{"compound": "Ba3Ru2O7", "space_group": "I4/mmm", "method": "SevenNet-0 (machine-learned potential)", "formation energy [eV per atom]": -1.94}
{"compound": "tin platinum selenide (SnPtSe4)", "space_group": "P2/m, #10", "method": "r²SCAN+D3(BJ)", "formation energy [eV per atom]": -0.46}
{"compound": "indium gallium aluminum oxide (In2GaAlO4)", "space_group": "P312, #149", "method": "DFT (PBE)", "formation energy [eV per atom]": -1.75}
{"compound": "AuCu2AsS4", "space_group": "P-42m, #111", "method": "DFT (PBE)", "formation energy [eV per atom]": -0.07}
{"compound": "WSeTe", "space_group": "P-3m1", "method": "PBE+D3(BJ)", "formation energy [eV per atom]": -0.28}
{"compound": "titanium tungsten oxide (TiWO5)", "space_group": "Cc, #9", "method": "DFT (LDA)", "remark": "doubtful: it includes the strain energy of another functional's geometry", "formation energy [eV per atom]": -2.80}
{"compound": "KHgAs", "space_group": "P63/mmc", "method": "SevenNet-l3i5 (machine-learned potential)", "formation energy [eV per atom]": -0.38}
{"compound": "intermetallic LaNiLi", "space_group": "P-62m, #189", "method": "DFT (PBEsol)", "remark": "doubtful: it includes the strain energy of another functional's geometry", "formation energy [eV per atom]": -0.10}
{"compound": "In3GaP4", "space_group": "I-43m", "method": "DFT (r2SCAN)", "formation energy [eV per atom]": 0.13}
{"compound": "MgZnGe2O6", "space_group": "Cm, #8", "method": "DFT (PBEsol)", "formation energy [eV per atom]": -1.93}
{"compound": "SnGeTe4", "space_group": "P-3m1, #164", "method": "rVV10", "formation energy [eV per atom]": -0.04}
{"compound": "ScB5N6", "space_group": "P-6m2, #187", "method": "PET-OMAD-S (machine-learned potential)", "remark": "doubtful: it includes the strain energy of another functional's geometry", "formation energy [eV per atom]": -0.22}